| Formula | Symmetry | System | Functional | Volume [A^3/atom] |
|---|---|---|---|---|
| ordered In₀.₅Ga₀.₅SeI | Cm | +0.75% (010) biaxial strain | rVV10 | 33.9 |